Calculated properties

r2SCAN gives Pb2AlNbO6 in P4/mmm a theoretical smallest direct gap of 1.173 eV.
LDA predicts that In₃TaS₄ in I4̄3m, #217 (remark: doubtful) has a hole mass (harmonic mean over directions) of 1.431 m_e.
HSE06 gives NbCoNiAl in F4̄3m, #216 (+1% uniaxial deformation along [111]) (remark: doubtful) a volume of 13.5 Å³/atom.
RPA@r2SCAN predicts that YSn₂N₃ in I4/mmm, #139 has a formation energy of -0.20 eV/atom.
r2SCAN gives In₄BAs₅ in Imm2, #44 (remark: doubtful: the gap is so narrow that the bands may be crossed or inverted) a theoretical band gap of 0.07 eV.
r2SCAN+D3(BJ)-ATM+SOC gives In₄Al₃Sb₇ in R3m, #160 a volume of 32.2 Å³/atom.
r2SCAN gives GaAl2N3 in Imm2 a longest distance from Ga to its first shell of neighbours of 1.961 Å.
OFR2 predicts that NbWIr₂ in Pmmm, #47 has a formation energy of -0.42 eV/atom.
HISS gives BiGa₂Al₃As₆ in P3m1, #156 a mean electron effective mass of 0.70 m_e.
HSE06 gives RbHgInBr₆ in P312, #149 a theoretical band gap of 3.32 eV.
BEEF-vdW predicts that SO₃ in P2₁/c, #14 (shear strain of +4.5% between the [001] and [010] directions) has a theoretical smallest direct gap of 5.172 eV.
mBEEF predicts that Y₂Ag₂Se₃S in Cm, #8 (at 6 GPa) has a volume of 23.1 Å³/atom.
PBEsol gives Sc₂O₂ClI in P4mm, #99 a mean electron effective mass of 2.65 m_e.
When BN (P63/mmc) is measured, the band gap is 6.4 eV (hexagonal, approximate). QSGW gives h-BN (relaxed from P63/mmc) a theoretical band gap of 6.89 eV.
PBEsol predicts that Ir₂Bi₂SeS in P2₁, #4 has a transverse speed of sound in a polycrystal of 2.445 km/s and an elastic Debye temperature of 298.3 K.
PET-OMAD-S (machine-learned potential) predicts that ScTiSnN in P3̄m1, #164 has a lowest optical phonon at the zone centre (negative if imaginary) of 62.69 cm⁻¹.